Calculated properties

* HoB4 [P4/mbm]: r2SCAN meta-GGA density ρ 6.92 g cm⁻³, energy relative to competing phases -128 meV per atom, density of states at the Fermi energy 0.10 per eV per atom; vs lab value: density = 6.84 g/cm³
* Ba3SbTe [P3m1], spin polarization neglected: r2SCAN+rVV10 density ρ 4.09 g cm⁻³, E_coh 3.73 eV/atom, density of states at the Fermi energy 0.405 per eV per atom
* Mo3GaSi5 [C2]: r2SCAN meta-GGA density ρ 6.76 g cm⁻³, energy relative to competing phases 20 meV per atom, E_coh 5.18 eV/atom, density of states at the Fermi energy 0.28 per eV per atom
* ZnTe [Pnnm]: r2SCAN+rVV10 density ρ 5.61 g cm⁻³, E_coh 2.55 eV/atom; vs lab value: ZnTe (F-43m): cohesive energy = 107 kcal/mol, or 2.32 eV per atom; ZnTe (cubic, F-43m): density = 5.636 g/cm³ (single crystal, 298 K)
* Cu5Re2O10 [P-1]: r2SCAN meta-GGA density ρ 5.37 g cm⁻³, energy relative to competing phases 72 meV per atom, E_coh 4.83 eV/atom, density of states at the Fermi energy 0.32 per eV per atom
* Y2AcSe4 [Cmcm]: r2SCAN meta-GGA density ρ 6.11 g cm⁻³, energy relative to competing phases 11 meV per atom, E_coh 5.36 eV/atom, density of states at the Fermi energy 0.29 per eV per atom
* Ca4NiAu7 [Pm]: r2SCAN meta-GGA density ρ 10.21 g cm⁻³, energy relative to competing phases 56 meV per atom, E_coh 3.75 eV/atom, density of states at the Fermi energy 0.33 per eV per atom
* LiMnS2 [C2/m]: r2SCAN meta-GGA density ρ 3.23 g cm⁻³, energy relative to competing phases 19 meV per atom, E_coh 3.83 eV/atom, density of states at the Fermi energy 0.19 per eV per atom
* TaNi2Pd [P21/m]: r2SCAN meta-GGA density ρ 12.75 g cm⁻³, energy relative to competing phases 65 meV per atom, E_coh 5.66 eV/atom, density of states at the Fermi energy 0.56 per eV per atom
* Ti2Si [I4/mcm]: r2SCAN meta-GGA density ρ 4.44 g cm⁻³, energy relative to competing phases -1 meV per atom, E_coh 5.39 eV/atom, density of states at the Fermi energy 0.43 per eV per atom
* LiAlSiTe4 [I-4]: r2SCAN+rVV10 density ρ 4.45 g cm⁻³, energy relative to competing phases 11 meV per atom, E_coh 3.38 eV/atom
* B15AsN16 [C2/m]: HSE06+D3 density ρ 2.37 g cm⁻³
* AsS3 [C2]: r2SCAN+rVV10 density ρ 2.62 g cm⁻³, E_coh 3.11 eV/atom
* TmI3 [Cmcm]: r2SCAN+rVV10 density ρ 6.03 g cm⁻³, energy relative to competing phases 65 meV per atom; vs lab value: TmI3 (trigonal, R-3): density = 5.6 g/cm³
* CuPtO3 [P-1]: r2SCAN+U density ρ 9.41 g cm⁻³, energy relative to competing phases 58 meV per atom
* NaAg2Te2 [P-3m1]: r2SCAN meta-GGA density ρ 5.97 g cm⁻³, energy relative to competing phases 47 meV per atom, density of states at the Fermi energy 0.67 per eV per atom
* Li3GeTeSe2 [P21/c]: r2SCAN+rVV10 density ρ 4.03 g cm⁻³, E_coh 3.33 eV/atom
* AgMo2O7 [P-421m]: r2SCAN+U density ρ 3.63 g cm⁻³, energy relative to competing phases 87 meV per atom
* Li3GdN2 [Ia-3]: r2SCAN meta-GGA density ρ 4.72 g cm⁻³, energy relative to competing phases 0 meV per atom, E_coh 3.95 eV/atom
* KVB2O6 [Cmc21]: r2SCAN meta-GGA density ρ 2.55 g cm⁻³, energy relative to competing phases 75 meV per atom, E_coh 5.99 eV/atom
* In4SnBi2Te [P-42m]: r2SCAN+rVV10 density ρ 6.32 g cm⁻³, energy relative to competing phases 24 meV per atom, E_coh 2.81 eV/atom, density of states at the Fermi energy 0.01 per eV per atom
* Rb5CoSe4 [Cmc21]: r2SCAN+rVV10 density ρ 3.52 g cm⁻³, energy relative to competing phases 62 meV per atom, E_coh 3.03 eV/atom
* Ce3CmO8 [Pm-3m]: r2SCAN meta-GGA density ρ 8.27 g cm⁻³, energy relative to competing phases 3 meV per atom, E_coh 6.74 eV/atom
* Ca2WTeO8 [P2]: r2SCAN meta-GGA density ρ 5.54 g cm⁻³, energy relative to competing phases 26 meV per atom, E_coh 5.49 eV/atom
* Na2Gd2HfSi3O12 [Ibca]: r2SCAN meta-GGA density ρ 5.60 g cm⁻³, energy relative to competing phases 58 meV per atom, E_coh 6.43 eV/atom
* NaTiSiSb [P4/nmm]: r2SCAN+rVV10 density ρ 4.22 g cm⁻³, E_coh 3.84 eV/atom, density of states at the Fermi energy 0.406 per eV per atom
* SrIn2P2 [P63/mmc]: r2SCAN+rVV10 density ρ 4.83 g cm⁻³, energy relative to competing phases -72 meV per atom, E_coh 3.65 eV/atom
* Sr16Ca7HfGeW7O48 [P1]: r2SCANh density ρ 5.99 g cm⁻³
* Y6Pd30Bi4H [P-6m2], no spin: r2SCAN meta-GGA density ρ 10.97 g cm⁻³, E_coh 4.50 eV/atom, density of states at the Fermi energy 0.246 per eV per atom
* Na2Mo2O7 [Cmce]: r2SCAN meta-GGA density ρ 3.71 g cm⁻³, E_coh 5.23 eV/atom; vs lab value: density = 3.53 g/cm³ (orthorhombic)
* CdZnBe2O4 [Pc]: r2SCAN meta-GGA density ρ 5.53 g cm⁻³, energy relative to competing phases 76 meV per atom, E_coh 4.82 eV/atom
* Sm4Re3Al5 [Amm2]: r2SCAN meta-GGA density ρ 8.96 g cm⁻³, energy relative to competing phases 0 meV per atom, density of states at the Fermi energy 0.50 per eV per atom